DFT results

Compound, Symmetry, Case, Theory, Substitution energy E_sub [eV]
Ge5Si, No. 157, "phosphorus at the silicon position, 1 in 6", PET-MAD-S 1.6 (machine-learned potential), 0.3